Crystal, System, Functional, Remark, Result
"otherwise clean Si(001)-2×1, with one P atom just under the site", "reaction Cl* + H* → HCl(g) (recombinative desorption) at neighbouring atoms of two dimers in one row (Si-Cl and Si-H), 2.36 nm² cell", r²SCAN+rVV10, this method missed its lab check on barriers; no saddle was found, activation energy 2.93 eV
O-deficient orthorhombic Pca2_1 ZrO2 with uncompensated vacancies on 4.69% of the O sites, "zero stress, Zr32O61 supercell, single domain, axis 1 ∥ long axis, axis 3 ∥ P (fluorite reference)", DFT (LDA), not checked against measurements, piezoelectric constant e33 -2.39 C/m2; piezoelectric constant e31 -1.05 C/m2; piezoelectric constant e32 -1.64 C/m2; piezoelectric constant e15 -0.17 C/m2; piezoelectric constant e24 0.74 C/m2
gas-phase electron-impact dissociative ionization CH2FCHF2 + e⁻ → H⁺ + CHF2CHF + 2e⁻, "parent molecule: 1,1,2-trifluoroethane", PBE0-D3(BJ)//ωB97X-D3(BJ), -, 0 K thermochemical threshold energy 17.74 eV
the reaction Ru(dmbd)(CO)3* → Ru(CO)3* + dmbd* on Ru(10-11), "dmbd: 2,3-dimethylbutadiene", harmonic transition-state theory on r²SCAN+rVV10//rev-vdW-DF2, "the same calculation in rev-vdW-DF2 missed its lab check on barriers; it probably has a faster way to split; only an estimate, as no saddle converged", "log10 k_fwd (s⁻¹) at 200 °C 8.0; log10 k_fwd (s⁻¹) at 300 °C 9.1; log10 k_fwd (s⁻¹) at 400 °C 10.0; log10 γ at 300 °C, γ = reaction probability per gas-surface collision 0.0"